cubic GdMgAu2 [#225]
functional: PBE, from the elastic constants
longitudinal sound speed of a polycrystal: 2.89 km/s
shear sound speed of a polycrystal: 0.99 km/s
Debye temperature from the elastic constants: 118 K

triclinic LiAgB2O4 [#1]
functional: r²SCAN+rVV10, from the elastic constants
longitudinal sound speed of a polycrystal: 5.02 km/s
shear sound speed of a polycrystal: 2.64 km/s
Debye temperature from the elastic constants: 336 K

tetragonal Li2HgS2 [#139]
functional: PBEsol, from the elastic constants
longitudinal sound speed of a polycrystal: 2.90 km/s
shear sound speed of a polycrystal: 1.14 km/s
Debye temperature from the elastic constants: 110 K

tetragonal KBaGaTe5 [#140]
functional: r²SCAN+rVV10, from the elastic constants
longitudinal sound speed of a polycrystal: 3.03 km/s
shear sound speed of a polycrystal: 1.71 km/s
Debye temperature from the elastic constants: 174 K

PuCm2O5 [R-3m]
functional: PBEsol, from the elastic constants
longitudinal sound speed of a polycrystal: 4.37 km/s
shear sound speed of a polycrystal: 2.20 km/s
Debye temperature from the elastic constants: 302 K

hexagonal Re3OsN [#186]
functional: r²SCAN, from the elastic constants
longitudinal sound speed of a polycrystal: 6.01 km/s
shear sound speed of a polycrystal: 3.42 km/s
Debye temperature from the elastic constants: 487 K

alpha-NaAlO2
functional: r²SCAN, from the elastic constants
longitudinal sound speed of a polycrystal: 8.99 km/s
shear sound speed of a polycrystal: 5.44 km/s
Debye temperature from the elastic constants: 842 K

tetragonal KGaTe2 [#140]
functional: r²SCAN+rVV10, from the elastic constants
longitudinal sound speed of a polycrystal: 3.03 km/s
shear sound speed of a polycrystal: 1.80 km/s
Debye temperature from the elastic constants: 186 K

tetragonal Na2BeSiO4 [#82]
functional: r²SCAN, from the elastic constants
longitudinal sound speed of a polycrystal: 7.76 km/s
shear sound speed of a polycrystal: 4.37 km/s
Debye temperature from the elastic constants: 650 K

orthorhombic RbCuSb2Te4 [#63]
functional: r²SCAN, from the elastic constants
longitudinal sound speed of a polycrystal: 2.93 km/s
shear sound speed of a polycrystal: 1.54 km/s
Debye temperature from the elastic constants: 153 K

monoclinic CoFeS4 [#14]
functional: r²SCAN, from the elastic constants
longitudinal sound speed of a polycrystal: 7.27 km/s
shear sound speed of a polycrystal: 4.45 km/s
Debye temperature from the elastic constants: 611 K

CsRbPa2Se6 [Fm-3m]
functional: r²SCAN, from the elastic constants
longitudinal sound speed of a polycrystal: 4.07 km/s
shear sound speed of a polycrystal: 2.24 km/s
Debye temperature from the elastic constants: 223 K

monoclinic NaPt2AlO6 [#12]
functional: r²SCAN+rVV10, from the elastic constants
longitudinal sound speed of a polycrystal: 4.31 km/s
shear sound speed of a polycrystal: 2.51 km/s
Debye temperature from the elastic constants: 290 K

monoclinic SrV2O6 [#12]
functional: r²SCAN+rVV10, from the elastic constants
longitudinal sound speed of a polycrystal: 4.25 km/s
shear sound speed of a polycrystal: 2.42 km/s
Debye temperature from the elastic constants: 264 K

AgCuHgI4 [I-4]
functional: r²SCAN+rVV10, from the elastic constants
longitudinal sound speed of a polycrystal: 2.25 km/s
shear sound speed of a polycrystal: 1.11 km/s
Debye temperature from the elastic constants: 112 K

tetragonal UOs2Si2 [#139]
functional: PBE, from the elastic constants
longitudinal sound speed of a polycrystal: 4.79 km/s
shear sound speed of a polycrystal: 2.56 km/s
Debye temperature from the elastic constants: 332 K